First-principles data

RuAl2 (space group Fddd), Cd substituting for Al, 1 in 16 by PBEsol => substitution energy 2.2 eV
MgZn7O8 (space group Amm2), Ag substituting for Zn (site 3 of 4), 1 in 14 by r2SCAN+D3(BJ)-ATM (remark: doubtful: it includes the strain energy of another functional's geometry) => substitution energy 4.2 eV
ordered In₀.₅GaAl₀.₅O₃ (space group Cm, no. 8), Si atom occupying a Ga lattice site (site 1 of 2), substituted fraction x = 1/6 by PBE (remark: doubtful: it includes the strain energy of another functional's geometry) => substitution energy -1.0 eV
Cu2 S2 Sr1 (space group I4/mmm, no. 139), P atom occupying a S lattice site, substituted fraction x = 1/10 by SevenNet-l3i5 (machine-learned potential) => substitution energy 0.6 eV
ordered Hf₀.₇₅Ti₀.₂₅N (space group P-1, no. 2), Mo atom occupying a Hf lattice site (site 2 of 2), biaxial ε∥ = +1.5% in (010) ({110} in cubic indices), 1/12 substitution by MACE-MPA-0 (machine-learned potential) => substitution energy 2.9 eV
ordered In₀.₅Al₀.₅As₀.₅Sb₀.₅ (space group P3m1, no. 156), Pb atom occupying an In lattice site, substituted fraction x = 1/9 by PBEsol (remark: doubtful) => substitution energy 0.9 eV
Mo1 S2 Ta1 Te2 (space group P3m1, no. 156), P atom occupying a S lattice site (next to 3 Mo), substituted fraction x = 1/8 by PBE+D3(BJ) (remark: doubtful: the cells may differ in a second way, such as a distortion that only some of them made, so their differences needn't come from the stated change) => substitution energy 1.3 eV
S1 Se1 Te1 Zn3 (space group P3m1, no. 156), Bi atom occupying a S lattice site (site 2 of 2), substituted fraction x = 1/6 by PBEsol => substitution energy 2.9 eV
Zr₂InC MAX phase, N atom occupying a C lattice site, substituted fraction x = 1/8 by SevenNet-l3i5 (machine-learned potential) => substitution energy -1.5 eV
InAlS3 (space group R3c), Ge substituting for In, 1 in 6 by PBEsol (remark: doubtful: it includes the strain energy of another functional's geometry) => substitution energy 1.2 eV
Al4HfZrC5 (space group R3m), B substituting for C (site 4 of 5), 1 in 15 by r2SCAN => substitution energy 2.6 eV
SiGe2C (space group P-4m2), Ga substituting for Si, 1 in 8 by PET-MAD-S 1.6 (machine-learned potential) => substitution energy 0.1 eV